the intermediate in the aqueous cleavage of the Si-F bond of Si(OH)3-F by acid hydrolysis with H3O⁺ (1 further explicit water, etchant at 1 mol/L, associative path; at this point: adduct) was studied in B3LYP-D4/C-PCM, where its length of the Si–F bond to the leaving group equals 1.661 Å. 1.56 at.% Be-substituted Si (Fd-3m, impurity density 7.7×10²⁰ cm⁻³) (neutral dopants arranged periodically, fixed undoped r2SCAN cell, without spin-orbit interaction) was studied in TASK on r2SCAN geometries (remark: the same calculation in HSE06 missed its lab check), where its optical effective mass of holes m*_opt equals 0.378 m_0 and its plasma energy E_p without background dielectric screening equals 2.38 eV. Within LAK ΔSCF on r2SCAN geometries, a Ga atom (with a share of the trapped electrons; neighbours O at 1.85, 1.88 and 1.90 Å; nearest metal Ga at 2.45 Å; 1.61 Å from the defect) at an O vacancy (charge 0; the missing O was bonded to 2 Ga and 1 Zn; nearest metals Ga at 1.6 Å, Ga at 1.6 Å, Zn at 2.3 Å, Ga at 2.9 Å and Ga at 3.2 Å) in amorphous Ga-Zn-O with Ga:Zn = 5:1 (remark: not checked against measurements; a learned potential made the glass) is found to have a Ga 2p core-level binding energy shift relative to the Ga average in the defect-free film of -0.60 eV. Within r2SCAN+rVV10//rev-vdW-DF2, adsorbed AlCl₃ on CoAl(110) (mixed Al/Co termination, CO precoverage 6.6 nm⁻²) (surface cell area 0.91 nm²) (remark: the same calculation in rev-vdW-DF2 missed its lab check on clean surfaces; the layer rearranges into a higher form than its reference, and a lower one may exist; the slab's lower magnetic state isn't used) is found to have an adsorption energy (negative values indicate binding) of -1.68 eV. Within LC-ωPBE-D3(BJ)/SMD//B3LYP-D4, the aqueous cleavage of the In-P bond of In(OH)2(H2O)-PH2 (a cluster model of InP) by acid hydrolysis with H3O⁺ (6 further explicit waters, etchant at 1 mol/L, hydrolysis) (remark: this method missed its lab check; includes the metal's uptake of water; the metal may hold too few waters) is found to have a Gibbs free energy of the reactant complex relative to the separated reactants at 25 °C of -40.2 kJ/mol, a ΔG‡ of the first step (H transfer) measured from the separated reactants at 25 °C of 24.9 kJ/mol, a G_rel of the intermediate (bond retained, no new ligand but H₂O on the metal, T = 25 °C, isolated reactants as zero) of -31.4 kJ/mol and a free energy of the product complex with respect to the isolated reactants at 25 °C of -31.8 kJ/mol. Zn solute at the Σ9 (111)/(1̄1̄5)[11̄0] asymmetric tilt GB in fcc Cu (one segregated atom for every 1.00 nm² of boundary) was studied in DFT (PBEsol) (remark: only its sign in r2SCAN was checked against measurements), where its effect of solute on work of separation, per solute atom, Rice-Wang (positive = cohesion-enhancing, negative = embrittling), without solute rearrangement to other surface sites equals -0.12 eV. Within PBEsol ΔSCF on r2SCAN+rVV10 geometries, a Ga atom (in Cl3Ga; bonded to 3 Cl, and to Ge of the surface) of reacted GaCl3 (inserted into a surface Ge-Si bond) on hydrogen-passivated Si₀.₅Ge₀.₅(100)-2×1 surface (one H on each dimer atom) (coverage 0.82 × 10¹⁴ cm⁻²) (remark: its lab check passed, but had no case like this; one random arrangement of the alloy; its calibration, in a metal, may not carry over; other products may be lower) is found to have a Ga 2p3/2 binding energy (referenced to the vacuum level of the adsorbate-free surface, calibrated to one measured line) of 1122.22 eV. Within PBEsol ΔSCF on HSE06 geometries, an O atom (bonded to 2 Si at 1.65 to 1.69 Å with an angle of 144°; 1.1 Å from the defect's centre; 0.4 Å into the 4H-SiC from the interface at the Si face (0001) of 4H-SiC) at a C vacancy (charge 0; 1.3 Å into the 4H-SiC from the interface at the Si face (0001) of 4H-SiC) in a stack of SiO2 on the polar faces of 4H-SiC (remark: atoms' shifts narrowly missed their lab check; one small model of the interface; atoms move off their sites; includes this model's interface dipole) is found to have an O 1s binding energy shift relative to the average inside the defect-free amorphous SiO₂ of -0.84 eV, an initial-state contribution to the O 1s core-level shift relative to the mean line position inside defect-free amorphous SiO₂ of 0.46 eV and a core-hole screening part of the oxygen 1s XPS peak shift from the mean position inside the defect-free amorphous SiO₂ layer of -1.30 eV. A Zn atom (with a share of the trapped electrons; neighbours O at 2.08, 2.11 and 2.17 Å; nearest metal Zn at 2.60 Å; 1.56 Å from the defect) at an O vacancy (charge 0; the missing O was bonded to 4 Zn; nearest metals Zn at 1.6 Å, Zn at 1.6 Å, Zn at 1.7 Å, Zn at 2.1 Å and Ga at 3.5 Å) in amorphous In-Ga-Zn oxide (In:Ga:Zn = 5:1:6) was studied in LAK ΔSCF on r2SCAN geometries (remark: not checked against measurements; a learned potential made the glass), where its Zn 2p core-level binding energy shift relative to the Zn average in the defect-free film equals 0.56 eV. Within DD-PBE0 on HSE06 geometries, the (Sr(Hf)–Y(Hf)) defect complex in hafnium zirconate in #7 (polar orthorhombic phase, Hf and Zr in alternate (001) planes, charge 0, spin 1/2, about C1 symmetry, nucleus: Zr with 7 O at 2.08 to 2.30 Å, 2.11 Å from the atom with the most spin) (remark: a lower, rearranged state exists) is found to have a quadrupole interaction constant eQV_zz/h for zirconium-91 of -32.6 MHz and a N↑ − N↓ in the atom's Voronoi cell of -0.012 electrons. CH₂C(O)CHC(C)O* → CH₂C(O)CHCO* + C* on Rh(100) was studied in rev-vdW-DF2 (remark: this method missed its lab check), where its activation energy from the adsorbed reactant equals 0.89 eV. Within DFT (r2SCAN), an O atom (bonded to 3 In and 1 Ga; 2.49 Å from the defect) at an O vacancy with one H 2.9 Å away (charge -1; as H on metal; the missing O was bonded to 3 In and 1 Zn; the metals nearest to the vacant site are In at 1.9 Å, In at 2.1 Å, Zn at 2.2 Å, In at 2.2 Å and In at 3.6 Å) in amorphous In-Ga-Zn oxide (In:Ga:Zn = 4:1:1) (remark: such values missed their lab check; a learned potential made the glass; it may ionize in a larger cell; metals trap two of the electrons, and in HSE06 such forms are almost never as stable as charge +1) is found to have a C_Q(¹⁷O) of 2.29 MHz and an asymmetry parameter η of the electric field gradient tensor of 0.75. InP (F-43m) at 6.25% Hg occupancy of the In site (1.2×10²¹ Hg atoms per cm³) (periodic dopant array, charge state q = 0, cell fixed to the undoped r2SCAN+rVV10 lattice, no SOC) was studied in TASK on r2SCAN geometries (remark: not checked against measurements), where its hole–dopant scattering potential (rms matrix element × cell volume) for states 0.76 Å⁻¹ apart and 0.25 eV from the band edge equals 110 eV Å³. Within DFT (r2SCAN), lattice diffusion of Al in Ru (remark: this method missed its lab check) is found to have a relative energy of substitutional Al, referenced to the most stable Al state there of 0.00 eV and an energy of the Al–vacancy pair on the Ru lattice sites above the Al ground-state configuration there of 2.63 eV. Within LC-ωPBE, a Ga dangling bond (two Sb and one O neighbours) near the interface of Al₂O₃ on Ga-terminated GaSb(001) (0.2 Å into the GaSb from interface 1, the upper cation-terminated (001) face of GaSb against Al2O3, total charge 0, reaction: Ga• + HF → Ga-F + H) (remark: one path at one site in one model; the released atom ends up bonded, not free; an end point may not be fully relaxed; the products have a lower arrangement; not checked against measurements) is found to have an energy of the final state with respect to the neutral dangling bond plus free HF of -0.76 eV. Within PBEsol on rescaled r2SCAN geometries, an isolated 0.37 nm thick (101̄0) slab of tantalum disilicide in #180 (5-layer slab, Si-terminated on both sides, outermost Si–Si interlayer spacing 0.66 Å before relaxation, transport along [0001] at 300 K) (remark: not checked against measurements) is found to have a G_ball/W (ΔE_F = -0.2 eV) of 2.16 G₀/nm, a G_ball/W (ΔE_F = -0.1 eV) of 2.00 G₀/nm, a G_ball/W (ΔE_F = +0.1 eV) of 2.10 G₀/nm and a G_ball/W (ΔE_F = +0.2 eV) of 1.95 G₀/nm. Within r2SCAN+rVV10//rev-vdW-DF2, CH₃C(CH₂)NC(CH₂)NC(CH₂)CH₃ adsorbed on Al/Cu-terminated η2-CuAl(001) (axes b < c < a) (remark: the same calculation in rev-vdW-DF2 missed its lab check) is found to have a formation energy referenced to gas-phase CH₄, NH₃ and H₂ of 7.98 eV. Within DFT (r2SCAN), an O atom (bonded to 2 In and 2 Zn; 2.59 Å from the defect) at an O vacancy holding one H (charge -1; as H on metal; the missing O was bonded to 1 In and 3 Zn; nearest metals In at 1.5 Å, Zn at 1.8 Å, Zn at 1.9 Å, Zn at 2.2 Å and In at 3.3 Å) in amorphous In-Zn oxide (In:Zn = 1:3) (remark: not checked against measurements; a learned potential made the glass; it may ionize in a larger cell; metals trap two of the electrons, and in HSE06 such forms are almost never as stable as charge +1; without the cell's charged background, about 0.2 eV higher per unit of positive charge; with the core hole its sign may differ) is found to have an initial-state contribution to the O 1s binding energy shift from the average over O atoms in the defect-free film of -0.12 eV and an initial-state chemical shift of the O 1s XPS binding energy from the same atom's defect-free value of -0.15 eV. CH₃I* dissociation to CH₃* and I* on NiSi(010) with mixed Ni/Si termination (indexed with b < a < c) was studied in harmonic transition-state theory on optB88-vdW//rev-vdW-DF2 (remark: the same calculation in rev-vdW-DF2 missed its lab check on barriers), where its log10 of the rate constant of the forward reaction in s⁻¹ at 200 °C equals 5.1, its log10 of the rate constant of the forward reaction in s⁻¹ at 300 °C equals 6.3, its log10 of the rate constant of the forward reaction in s⁻¹ at 400 °C equals 7.2, its log10 k_b (s⁻¹ per site, unit coverages) at 300 °C equals -8.5 and its log10 of the reactive sticking coefficient at 300 °C equals -3.1. Within HSE06 on r2SCAN+rVV10 geometries, Y/H co-substituted polar orthorhombic ZrO₂, Y at 3.12% of the cation sublattice and H at 1.56% of the anion sublattice (cell relaxed to zero stress, single Zr₃₁YO₆₃H SQS, all units switched together via the tetragonal structure) (remark: not checked against measurements) is found to have a ΔE_sw (switching barrier) of 39.1 meV per formula unit. Within r2SCAN+rVV10, an α-PbO₂-type TiO₂ supercell of 12 formula units with 2 Ti replaced by Zn and another 4 by Sb (relaxed to zero stress, lowest-energy configuration sampled) (remark: this method missed its lab check; these methods wrongly put other TiO2 phases below rutile; the α-PbO2-type cell's phonons weren't tested) is found to have a total-energy difference (this phase minus rutile) of -2.1 meV per formula unit. The Ni(Si) defect in disilicon dinitride oxide in #36 (charge -1, spin 3/2, about C1 symmetry, nucleus: Si with 1 O at 1.63 Å and 3 N at 1.68 to 1.73 Å, 3.0 Å from the atom with the most spin) was studied in r2SCAN on HSE06 geometries (remark: the isotropic part lacks core polarization), where its ²⁹Si isotropic hf coupling (A_xx + A_yy + A_zz)/3 equals 1.91 MHz and its ²⁹Si anisotropic HFCC A_aniso (A∥ = A_iso + 2A_aniso) equals -0.40 MHz. an interstitial Y in p-OSG (SiCOH), CH3/Si = 2/3 (total cell charge +1, mean over cells of the lowest-energy site) was studied in DFT (r2SCAN) (remark: this method missed its lab check; the glass is a bond-switching model), where its d_min(Y–X), X = any neighbouring atom equals 2.04 Å. Within r2SCAN+rVV10, an unsupported (111) thin film of brookite-phase TiO₂ with 4 cation layers (Miller indices referred to a 9.2 × 5.4 × 5.1 Å cell, 7 H₂O adsorbed per 74 Å² surface cell on each side) (remark: this method missed its lab check) is found to have a surface formation energy (mean of both faces, relative to the crystal and free H2O at 0 K) of -0.5 J m⁻² and a [E(slab + n H₂O) − E(bare slab) − n E(H₂O)]/n of -1.104 eV. Within DFT (PBEsol), a single Y adatom on graphene (remark: the same calculation in r2SCAN+rVV10 missed its lab check on barriers; assumes that the spin changes freely along the path) is found to have a lowest-barrier direction's hop activation energy of 0.361 eV. Within optB88-vdW on rev-vdW-DF2 geometries, an ordered monolayer of the phosphonic acid C6H7O3P (R-PO(OH)2 → RPO3* + H2, R = phenyl) on bare Pt(111) (4.28 molecules per nm², 2 per cell) (remark: this kind of calculation missed its lab check; such changes were mostly too negative; noisy by about 0.05 eV) is found to have a work function change upon coating of -1.75 eV. The (Sc(Hf)–Cuᵢ) defect complex in monoclinic hafnium dioxide in #14 (net charge -2 e) was studied in DFT (r2SCAN) (remark: such values missed their lab check), where its initial-state chemical shift of the oxygen 1s binding energy for one atom 5.5 Å from the centre of the defect, referenced to the perfect lattice equals -0.58 eV. interstitial H in the near-interface region of the HfO₂/GaN(0001) system (HfO₂/GaN(0001̄) (N face) interface 2, 0.1 Å into the GaN, 1 N bonded at q = +1, 2 Hf bonded at q = -1) was studied in hybrid DFT (HSE06) (remark: one site in one model; a metastable level; the H stays a proton, with its electrons on the stack's own atoms; this method missed its lab check), where its thermodynamic charge transition level ε(0/-1) referenced to the GaN valence band maximum equals 2.00 eV, its CTL (0/-1) depth below the GaN CBM equals 1.21 eV, its (0/-1) charge transition level above the VBM of amorphous HfO₂ equals 2.69 eV and its trap level (0/-1) below E_C of a-HfO₂ equals 2.87 eV. Within DFT (PBEsol), the band of the Si-O stretch of OH bonded to Si (2 modes per cell) at the reacting site after the step O-HfI3* + NH3 → O-HfI2(NH2)* + HI (earlier: HfI4 binds at O-H and loses I as HI) on low-cristobalite SiO₂(101) (single-silanol coverage: 4.9 nm⁻²) (cell area 1.6 nm²) (remark: such values missed their lab check in r2SCAN+rVV10; another conformer than in r2SCAN+rVV10; the product may have lower forms) is found to have an intensity-weighted mean harmonic frequency of 959 1/cm. an N vacancy near the interface of a Si₃N₄ layer on the polar faces of Al₀.₂₅Ga₀.₇₅N (0.8 Å into the Al0.25Ga0.75N from interface 2, the N face, (000-1), of Al0.25Ga0.75N against Si3N4, total charge +1, reaction: the N vacancy + H2 → 2 H on its cations) was studied in HISS (remark: one path at one site in one model; the start was held apart, and is no minimum; the H2 is bound to the site; the path dips below its end; not checked against measurements), where its reaction energy equals -1.48 eV. Within PBEsol on HSE06 geometries, the Coᵢ defect in alpha-aluminium oxide in #167 (charge 0, spin 1/2, about C1 symmetry, nucleus: Al with 6 O at 1.89 to 1.95 Å, 2.31 Å from the atom with the most spin) (remark: this charge is never the stable one; the isotropic part lacks core polarization) is found to have an isotropic hyperfine parameter a for ²⁷Al of -13.0 MHz and a ²⁷Al anisotropic hyperfine constant b (A∥ = a + 2b) of 1.15 MHz. A Ga atom (bonded to 4 O; 3.85 Å from the defect) at an O vacancy with one H 3.7 Å away (charge -1; as H on metal; the missing O was bonded to 1 In, 1 Ga and 1 Zn; the metals nearest to the vacant site are In at 2.2 Å, In at 2.6 Å, Ga at 3.3 Å, Zn at 3.6 Å and Ga at 3.8 Å) in a-InGaZnO (In:Ga:Zn = 2:1:1) was studied in DFT (r2SCAN) (remark: not checked against measurements; a learned potential made the glass; it may ionize in a larger cell; metals trap two of the electrons, and in HSE06 such forms are almost never as stable as charge +1; includes a lasting rearrangement of the glass; without the cell's charged background, about 0.2 eV higher per unit of positive charge; with the core hole its sign may differ), where its initial-state contribution to the Ga 1s binding energy shift from the average over Ga atoms in the defect-free film equals 0.04 eV and its initial-state chemical shift of the Ga 1s XPS binding energy from the same atom's defect-free value equals 0.03 eV.